DFT results

Within rev-vdW-DF2, adsorbed MoOCl$_{2}$ on Mo(110) (remark: some starts fell apart, so it may be short-lived) is found to have a shortest bond between an Mo atom of the adsorbate and an Mo atom of the surface of 2.46 Å, a minimum adsorbate–surface Cl–Mo distance of 2.57 Å, a minimum adsorbate–surface O–Mo distance of 2.10 Å, a max. Mo-Cl bond length (adsorbate) of 2.54 Å and a Mo–O bond distance in the adsorbate of 2.12 Å.
adsorbed MoF$_{6}$ on a bare β-Mo$_{2}$N (001) surface (molecular adsorption, coverage 0.69 nm⁻²) was studied in rev-vdW-DF2 (remark: partly dissociated, with a bond stretched by over 18%; the surface is metastable, as it has a lower form), where its minimum Mo–Mo bond length, adsorbate to surface equals 2.65 Å.